Calculated properties

Compound & Space group & System & Functional & Remark & Surface energy per unit area [J/m2] \\
\hline
Pt-Ni-Cu compound Pt$_2$NiCu$_3$ & I4$_1$/amd & (001) face, 5.5 Å thick film & EAM (force field) & - & 2.55 \\
hafnium iron germanide HfFeGe & P4/nmm & (001) face, 12.4 Å thick film & r²SCAN+rVV10 & - & 1.36 \\
Ta-Nb-Fe compound Ta$_3$Nb$_2$Fe & Cmmm & (100) face, 9.0 Å thick film & DFT-r2SCAN & - & 2.33 \\
cesium uranium oxide Cs$_2$UO$_4$ & I4/mmm & (100) face, 6.5 Å thick film & DFT-PBEsol & - & 0.52 \\
francium rubidium bromide Fr$_4$RbBr$_5$ & Immm & (100) face, 5.1 Å thick film & DFT-HSE06 & - & 0.14 \\
α-USi$_2$ & - & (100) face, 5.8 Å thick film & DFT-HSE06 & doubtful: it includes the strain energy of another functional's geometry & 1.65 \\
Hf-Ni-Zn-Al compound Hf$_2$Ni$_4$ZnAl & P$\bar{3}$m1 & (10$\bar{1}$0) face, 10.5 Å thick film & DFT-PBEsol & - & 2.64 \\
Ba-Mg compound Ba$_3$Mg$_2$ & P4/mmm & (110) face, 9.1 Å thick film & r²SCAN+SOC & - & 0.41 \\
rubidium sodium mercury bromide RbNaHg$_2$Br$_6$ & R$\bar{3}$ & (11$\bar{2}$0) face, 7.1 Å thick film & PBEsol+D3 & doubtful: it includes the strain energy of another functional's geometry & 0.23 \\
cesium mercury indium selenide CsHg$_2$InSe$_4$ & I222 & (010) face, 12.6 Å thick film & SOGGA & doubtful: it includes the strain energy of another functional's geometry & 0.11 \\
Sr-Ca-Ag compound SrCaAg & I4mm & (100) face, 9.5 Å thick film & optPBE-vdW & - & 0.64 \\
CaIrO3-type NaCoF$_3$ & - & (110) face, 11.4 Å thick film & r²SCAN+rVV10 & doubtful: it includes the strain energy of another functional's geometry & 0.84 \\
Ni-Cu-Al compound NiCu$_2$Al$_2$ & Cm & (010) face, 3.5 Å thick film & WC & doubtful: it includes the strain energy of another functional's geometry & 2.02 \\
ordered MgSe$_{0.8}$Te$_{0.2}$ & I$\bar{4}$m2 & (100) face, 8.6 Å thick film & rVV10 & - & 0.55 \\
ordered In₀.₂Ga₀.₂Al₀.₆Sb & #160 & (11-20) surface plane, film thickness 8.8 Å & r²SCAN+SOC & doubtful: it includes the strain energy of another functional's geometry & 0.55 \\
Rb$_3$O$_4$F & I4/mmm & (110) face, 11.4 Å thick film & DFT-PBEsol & - & 0.14 \\